Computed values

compound	symmetry	method	remark	result
Co2FeAl	Fm-3m	HISS	without LO-TO splitting	ω$_{max}$(Γ) 340 cm⁻¹
Bi1 Rh1 Zr1	No. 216	vdW-DF3-opt1	-	average volume per atom 21.7 Å³ per atom